A-type Lu2O3, Lu-site Pb, doped at 1 in 12, biaxially strained by -1.5% in the (0001) plane by PBE0 → calculated largest eigenvalue gap in the neighborhood of the Fermi level 3.234 eV, calculated energy separation between the highest filled and lowest empty states 1.599 eV, maximum local spin moment 0.287 Bohr magnetons [measured: undoped Lu2O3 (cubic, Ia-3): band gap = 5.8 eV]
rhombohedral Al2YLaO6 [R32], Al-site Sn, 1-in-8 replacement by PBEsol0 → calculated largest eigenvalue gap in the neighborhood of the Fermi level 3.645 eV, calculated energy separation between the highest filled and lowest empty states 2.005 eV, total spin magnetic moment of the cell 1 Bohr magnetons, maximum local spin moment 0.146 Bohr magnetons
tetragonal ordered Hf0.5Zr0.5O2 [P-4m2], neutral Zr self-interstitial, -1% biaxial strain in the (001) plane, 24-atom supercell by HSE06@PBE → calculated largest eigenvalue gap in the neighborhood of the Fermi level 3.018 eV, calculated energy separation between the highest filled and lowest empty states 1.625 eV
monoclinic SnGe3Si2N8 [Pm], N-site S (site 7 of 8), 1-in-16 replacement by r2SCAN → calculated largest eigenvalue gap in the neighborhood of the Fermi level 2.221 eV, calculated energy separation between the highest filled and lowest empty states 0.000 eV